First-principles data

compound; space group; system; method; ionization potential [eV]; experimental value
ordered Ge0.5Si0.5O2(110); #109; film 6.5 angstroms in thickness; LDA; 8.82; -
phenacite-type Ge3N4(0001); -; film 7.8 angstroms in thickness; PBE0@PBE; 7.16; -
Ta2O5(010); #65; film 6.5 angstroms in thickness; PW91; 5.65; -
Ga2PSb; P3m1; (11-20) surface, 6.2 Å film; PBE; 5.01; -
Sr2Cl2BrI; R3m; (11-20) surface, 4.8 Å film; PBE+D3; 6.35; -
LiF; Fm-3m; (110) surface, 4.3 Å film; PBE; 6.82; LiF (Fm-3m): ionisation energy = 12 eV (photoemission threshold, Eg + Ea)
HfPt2S6; #12; nanosheet, 2-layer; PBE+D3(BJ); 5.83; -
InN(110); #216; film 5.3 angstroms in thickness; revPBE+D3(BJ); 4.98; -
alpha-quartz SiO2; P3221; (0001) surface, 16.4 Å film; SCAN; 8.71; SiO2 (amorphous): ionisation energy = 9.4 eV
PbSe; #63; nanosheet, 2-layer; HSE06@PBE; 4.78; -
Al3InP2Sb2(010); #8; film 8.4 angstroms in thickness; r2SCAN; 5.43; -
PbSnSeTe(11-20); #160; film 6.6 angstroms in thickness; PBEsol; 4.43; -
BaCl2; -; (10-10) thin film, ≈14 Å thick, Cl → I substitution at the outermost Cl sites; PBEsol; 6.42; -
zincblende Si0.5Ge0.5(110); -; hydrogen-terminated film, 5.9 Å thick; LDA; 4.81; -
In2GaP2As(010); #44; film 12.3 angstroms in thickness; vdW-DF-C09; 4.88; -
LiSbTe2; P-3m1; (11-20) surface, 4.3 Å film; PBE; 4.82; -